[r2SCAN+rVV10] α-quartz SiO₂(0001) with 9.7 Q2 silanols (OH groups) per nm², etch step (*O)2SiF2 + HF(g) + NH3(g) → (*O)SiF3 + *OH + NH3(g) (HF breaking the Si-O back bond, with NH3 as the proton's relay), 1.44 nm² slab cell: ZPE correction to the co-adsorption energy of the two molecules in the pre-reaction state = 0.16 eV, ZPE(separated products) − ZPE(separated reactants) = 0.10 eV
[r2SCAN+rVV10] β-Si3N4(0001) with 6.0 Cl and 6.0 NH per nm², etch step (*N)2(*NH)SiCl + HF(g) + HF(g) → (*N)(*NH)SiClF + *NH + HF(g) (HF breaking the Si-N back bond (to *N), with a second HF as the proton's relay), 1.50 nm² cell: change in zero-point energy on co-adsorption of the two molecules before they react = 0.12 eV, zero-point vibrational energy (ZPVE) correction to the reaction energy, with reactants and products at infinite separation = 0.11 eV
[r2SCAN+rVV10] fluorinated anatase TiO₂(101) surface with terminal and bridging F densities of 5.2 and 5.2 nm⁻², etch step *TiF + *O + HF(g) + H2O(g) → *TiF-F + *O-H + H2O(g), where F is shared with Ti (HF splitting its H-F bond over TiF and O, with H2O as the proton's relay), at a site with one Ti that starts bonded to O at 1.86, O at 1.93, O at 1.93, O at 1.96, O at 2.00 and F at 1.98 Å, 1.16 nm² cell: change in zero-point energy on co-adsorption of the two molecules before they react = 0.16 eV, zero-point vibrational energy (ZPVE) correction to the reaction energy, with reactants and products at infinite separation = 0.15 eV